Computed values

β-Ga2O3 in C2/m, Si on Ga's site, in its lowest form at each charge by HSE06 (remark: not checked against measurements) → hydrostatic strain-induced shift in formation energy for charge state q = +1 at ΔV/V = -1.5%, with E$_{F}$ at the valence band maximum -77 meV, hydrostatic strain-induced shift in formation energy for charge state q = +1 at ΔV/V = +1.5%, with E$_{F}$ at the valence band maximum 73 meV, change in defect formation energy at -2% biaxial strain in the (001) plane for charge state +1, with the Fermi level at the VBM -116 meV, change in defect formation energy at +2% biaxial strain in the (001) plane for charge state +1, with the Fermi level at the VBM 212 meV, formation energy relative to the unstrained crystal at -1% strain under [100] uniaxial stress, charge +1, Fermi energy at the valence band edge -3 meV, formation energy relative to the unstrained crystal at +1% strain under [100] uniaxial stress, charge +1, Fermi energy at the valence band edge 3 meV
diamond cubic Si in Fd-3m, Zn interstitial defect, most stable geometry for each charge state by HSE06 → hydrostatic strain-induced shift in formation energy for charge state q = +1 at ΔV/V = -1.5%, with E$_{F}$ at the valence band maximum 102 meV, hydrostatic strain-induced shift in formation energy for charge state q = +1 at ΔV/V = +1.5%, with E$_{F}$ at the valence band maximum -99 meV, change in defect formation energy at -2% biaxial strain in the (001) plane for charge state +1, with the Fermi level at the VBM 251 meV, change in defect formation energy at +2% biaxial strain in the (001) plane for charge state +1, with the Fermi level at the VBM -16 meV, formation energy relative to the unstrained crystal at -1% strain under [110] uniaxial stress, charge +1, Fermi energy at the valence band edge 111 meV, formation energy relative to the unstrained crystal at +1% strain under [110] uniaxial stress, charge +1, Fermi energy at the valence band edge -3 meV
alpha-Al$_{2}$O$_{3}$ in R-3c, substitutional Si on the Al site neighboring a missing O atom, most stable geometry for each charge state by HSE06 (remark: the supercell may bias an open shell's anisotropy; not checked against measurements) → hydrostatic strain-induced shift in formation energy for charge state q = -2 at ΔV/V = -1.5%, with E$_{F}$ at the valence band maximum 297 meV, hydrostatic strain-induced shift in formation energy for charge state q = -2 at ΔV/V = +1.5%, with E$_{F}$ at the valence band maximum -311 meV, change in defect formation energy at -2% biaxial strain in the (001) plane for charge state -2, with the Fermi level at the VBM 566 meV, change in defect formation energy at +2% biaxial strain in the (001) plane for charge state -2, with the Fermi level at the VBM -1117 meV, formation energy at -1% strain under [100] uniaxial stress relative to the unstrained crystal, charge state -2, energetically most favourable orientation, Fermi level at the valence band maximum -3 meV, formation energy at +1% strain under [100] uniaxial stress relative to the unstrained crystal, charge state -2, energetically most favourable orientation, Fermi level at the valence band maximum -266 meV
wurtzite GaN, substitutional O on the N site neighboring a F interstitial defect, most stable geometry for each charge state by HSE06 (remark: not checked against measurements) → ΔE^f (q = 0, hydrostatic, ΔV/V$_{0}$ = -1.5%) 166 meV, ΔE^f (q = 0, hydrostatic, ΔV/V$_{0}$ = +1.5%) -163 meV, formation energy at -2% (001) biaxial strain relative to the unstrained crystal, q = 0 159 meV, formation energy relative to the unstrained crystal at -1% strain under [100] uniaxial stress, defect charge 0 28 meV, formation energy relative to the unstrained crystal at +1% strain under [100] uniaxial stress, defect charge 0 -29 meV
HfO$_{2}$ in Pca2$_{1}$, substitutional Al on the Hf site neighboring a missing O atom, most stable geometry for each charge state by HSE06 (remark: the supercell may bias an open shell's anisotropy; not checked against measurements) → ΔE^f (q = 0, hydrostatic, ΔV/V$_{0}$ = -1.5%) -157 meV, ΔE^f (q = 0, hydrostatic, ΔV/V$_{0}$ = +1.5%) 131 meV, formation energy at -2% (001) biaxial strain relative to the unstrained crystal, q = 0 -254 meV, formation energy at +2% (001) biaxial strain relative to the unstrained crystal, q = 0 54 meV, formation energy relative to the unstrained crystal at -1% strain under [100] uniaxial stress, defect charge 0 -15 meV, formation energy relative to the unstrained crystal at +1% strain under [100] uniaxial stress, defect charge 0 -6 meV
3C-SiC in F-43m, interstitial H, in its lowest form at each charge by HSE06 (remark: not checked against measurements) → hydrostatic strain-induced shift in formation energy for charge state q = -1 at ΔV/V = -1.5%, with E$_{F}$ at the valence band maximum 54 meV, hydrostatic strain-induced shift in formation energy for charge state q = -1 at ΔV/V = +1.5%, with E$_{F}$ at the valence band maximum -53 meV, change in defect formation energy at -2% biaxial strain in the (001) plane, most favorable orientation, charge state -1, Fermi level at the VBM 15 meV, change in defect formation energy at +2% biaxial strain in the (001) plane, most favorable orientation, charge state -1, Fermi level at the VBM -240 meV, formation energy at -1% strain under [110] uniaxial stress relative to the unstrained crystal, charge state -1, energetically most favourable orientation, Fermi level at the valence band maximum -46 meV, formation energy at +1% strain under [110] uniaxial stress relative to the unstrained crystal, charge state -1, energetically most favourable orientation, Fermi level at the valence band maximum -67 meV
β-Si$_{3}$N$_{4}$, substitutional C on the Si site neighboring a H interstitial defect, most stable geometry for each charge state by HSE06 (remark: not checked against measurements) → hydrostatic strain-induced shift in formation energy for charge state q = +1 at ΔV/V = -1.5%, with E$_{F}$ at the valence band maximum -77 meV, hydrostatic strain-induced shift in formation energy for charge state q = +1 at ΔV/V = +1.5%, with E$_{F}$ at the valence band maximum 66 meV, change in defect formation energy at -2% biaxial strain in the (001) plane for charge state +1, with the Fermi level at the VBM 100 meV, change in defect formation energy at +2% biaxial strain in the (001) plane for charge state +1, with the Fermi level at the VBM -211 meV, formation energy at -1% strain under [100] uniaxial stress relative to the unstrained crystal, charge state +1, energetically most favourable orientation, Fermi level at the valence band maximum -75 meV, formation energy at +1% strain under [100] uniaxial stress relative to the unstrained crystal, charge state +1, energetically most favourable orientation, Fermi level at the valence band maximum -78 meV
wurtzite AlN in P6$_{3}$mc, native N interstitial, most stable geometry for each charge state by HSE06 (remark: not checked against measurements) → hydrostatic strain-induced shift in formation energy for charge state q = +1 at ΔV/V = -1.5%, with E$_{F}$ at the valence band maximum 234 meV, hydrostatic strain-induced shift in formation energy for charge state q = +1 at ΔV/V = +1.5%, with E$_{F}$ at the valence band maximum -227 meV, change in defect formation energy at -2% biaxial strain in the (001) plane for charge state +1, with the Fermi level at the VBM 288 meV, change in defect formation energy at +2% biaxial strain in the (001) plane for charge state +1, with the Fermi level at the VBM -295 meV, formation energy at -1% strain under [100] uniaxial stress relative to the unstrained crystal, charge state +1, energetically most favourable orientation, Fermi level at the valence band maximum 2 meV, formation energy at +1% strain under [100] uniaxial stress relative to the unstrained crystal, charge state +1, energetically most favourable orientation, Fermi level at the valence band maximum -73 meV